DFT results

crystal, space group, case, method, remark, result, experiment
Sn5La8P, "I-4, tetragonal", "Sn_i⁰, 28-atom simulation cell", r2SCAN+SOC, -, density of states within about 0.4 eV of the Fermi energy 0.712 states/eV per atom, -
naquite (iron monosilicide), -, "Rh_Fe, sublattice concentration 1/32", r²SCAN, "doubtful: the cells may be in different spin or electronic states, so their differences needn't come from the stated change", ΔE_sub -1.53 eV, -
TaRh3, P63/mmc, "(0001) surface, 6.6 Å film", HSE, -, density of states within about 0.2 eV of the Fermi energy 0.630 states/eV per atom, -
AlGaAu2Ba, "Cmme, orthorhombic", -, rMS-RPBEl, -, density of states within about 0.4 eV of the Fermi energy 0.531 states/eV per atom, -
InPt2Sc2, "P4/mbm, tetragonal", -, BEEF-vdW, doubtful: it includes the strain energy of another functional's geometry, ΔHf -1.00 eV/atom, -
HgSn2S3, "I4/mmm, tetragonal", "(100) facet, film thickness 5.9 Å", HSE, -, density of states within about 0.2 eV of the Fermi energy 0.266 states/eV per atom, -
AlCuAuMn, "F-43m, cubic", -, r²SCAN, -, calculated band gap 0.00 eV, -
Sc4AsSeS2, "Cmmm, orthorhombic", -, DFT-LDA, -, density of states within about 0.4 eV of the Fermi energy 0.506 states/eV per atom, -
hexagonal perovskite Ru2CaBa3O9, -, "Ca_Ba⁰ (site 1 of 2), 30-site supercell, all Δμ = 0 relative to the elemental phases", r²SCAN, not the ground state, ΔEf 0.82 eV, -
Mo3Ti5, "P4/mmm, tetragonal", "(110) facet, film thickness 4.5 Å", DFT-LDA, -, calculated band gap 0.00 eV, "bulk Ti0.625Mo0.375 (alloy, bcc, Im-3m): band gap 0 eV (a metal, no gap)"
ZnCu5Pt2, "Pbam, orthorhombic", "Mn_Cu (site 3 of 3), sublattice concentration 1/20", vdW-DF2, doubtful: it includes the strain energy of another functional's geometry, ΔE_sub -0.27 eV, -
TiNb2Ba3O9, "P-3m1, trigonal", -, SevenNet-l3i5 (machine-learned potential), -, ΔHf -2.88 eV/atom, -
LiNbO3-type zinc metagermanate, -, "Se_Ge, sublattice concentration 1/8", PBEsol+D3(BJ), doubtful: it includes the strain energy of another functional's geometry, ΔE_sub 4.28 eV, -
LiCN, Pnma, "Mg substituting for Li, 1 in 16", GGA-PBEsol, -, total spin magnetic moment of the cell 1 Bohr magnetons; largest local spin magnetic moment μ_spin 0.046 Bohr magnetons, -
CuPt2Co, "R-3m, rhombohedral", "(11-20) facet, film thickness 13.4 Å", BEEF-vdW, -, density of states within about 0.2 eV of the Fermi energy 0.977 states/eV per atom; degree of spin polarisation around EF -52.21 %; largest local spin magnetic moment μ_spin 2.044 Bohr magnetons, -
Al6MoNb, "C2/m, monoclinic", "(010) facet, film thickness 5.8 Å", r²SCAN, -, E_vac − EF 4.39 eV, -
CrMo2NbN4, "P3m1, trigonal", "Sb_Nb, sublattice concentration 1/4", GGA-PBEsol, -, density of states within about 0.4 eV of the Fermi energy 0.461 states/eV per atom, -
Zn2Hg2CdSe5, "I-4m2, tetragonal", "(100) facet, film thickness 6.3 Å", HISS, -, calculated minimum vertical band gap 2.178 eV, -
Ag4Sn2Se5, R-3m, -, HISS, -, density of states within about 0.4 eV of the Fermi energy 0.394 states/eV per atom, -
Ta3Nb3AsP5, Cm, "neutral Ta vacancy (site 1 of 3), 36-atom cell", LC-ωPBE, "doubtful: a hybrid seldom loses a moment, so this one has probably kept a false state from its start", total spin magnetic moment of the cell 0.000 Bohr magnetons; largest local spin magnetic moment μ_spin 0.002 Bohr magnetons, -
dimolybdenum carbide, "P-31m, trigonal", "Fe_Mo, sublattice concentration 1/18", r2SCAN+rVV10, -, density of states within about 0.4 eV of the Fermi energy 0.591 states/eV per atom; degree of spin polarisation around EF -3.76 %; total spin magnetic moment of the cell 3.044 Bohr magnetons; largest local spin magnetic moment μ_spin 2.767 Bohr magnetons, -
Bi4MgO8, "P1, triclinic", -, GW (G0W0 from r2SCAN), -, calculated gap between the highest occupied and lowest unoccupied levels 1.707 eV, -
A15 Mo3Al, Pm-3n, "Ga substituting for Mo, 1 in 24", r²SCAN, -, density of states within about 0.4 eV of the Fermi energy 0.484 states/eV per atom, -
Ga2Ba3Si4, "C2/m, monoclinic", "(001) facet, film thickness 8.8 Å", r2SCAN+SOC, -, density of states within about 0.2 eV of the Fermi energy 0.254 states/eV per atom, -